DFT results

Formula, Space group, Theory, Remark, Result, experiment
Cd₄AuAl(BF₄)₄F₁₂, P-1, r2SCAN+rVV10, -, D_calc 4.64 g/cc; E_hull (compound itself excluded from the hull) 45 meV per atom; E_coh per atom 4.27 eV/atom, -
Ag₂MgHfO₄, P2/m, r²SCAN, -, modulus of rigidity 39 GPa; modulus of elasticity in tension 106 GPa, -
Rb2Ga7Te, R-3m, r2SCAN+rVV10, -, formation enthalpy -0.3 eV/atom, -
ReAl6, Cmcm, r²SCAN, -, D_calc 5.17 g/cc; E_hull (compound itself excluded from the hull) 16 meV per atom; E_coh per atom 4.35 eV/atom; total DOS at the Fermi energy 0.20 per eV per atom, density = 5.1 g/cm³ (X-ray)
ScNbFeAl₃, Cm, r²SCAN, the magnetic order is undecided, net magnetization 0.0 Bohr magnetons per atom, -
Bi₄Au₂O₉, P-42₁c, r²SCAN, -, bulk elastic modulus 64 GPa, -
MnW₆O₁₂(4-1-32) slab, R-3, r²SCAN, -, work function Φ 4.9 eV, -
NaLi₅Au₃Sn₃, P3m1, r2SCAN+rVV10, -, net magnetization 0.0 Bohr magnetons per atom, -
Ba₂Nd₂Cd₂H, I4/mmm, r2SCAN+rVV10, 4f moments left out, net magnetization 0.0 Bohr magnetons per atom, -
Hf₃AlC₂ MAX phase, -, r²SCAN, -, D_calc 10.65 g/cc; E_hull (compound itself excluded from the hull) -1 meV per atom; E_coh per atom 7.22 eV/atom; total DOS at the Fermi energy 0.22 per eV per atom, density = 10.65 g/cm³ (theoretical density from lattice parameters)
MgCdGe₂P₄, I-4, r2SCAN+rVV10, -, bulk elastic modulus 75 GPa, -
TiTaBi, P4/nmm, r²SCAN, -, modulus of rigidity 21 GPa; modulus of elasticity in tension 55 GPa, -
Sc₂W₇, I4/mmm, r²SCAN, -, modulus of rigidity 97 GPa; modulus of elasticity in tension 243 GPa, -
KTlLa2Se4, P2/m, r2SCAN+rVV10, -, acceptor ionisation energy in the hydrogen-like model 29.2 meV; acceptor Bohr radius 15.5 Å; effective static dielectric constant seen by a point charge 16.1, -
PdReN₂(20-23) slab, P6₃/mmc, r²SCAN, -, surface formation energy 2.5 J/m2, -
Co₄Ge₃As, R3, r²SCAN, -, cell volume per atom 12 Å3/atom, -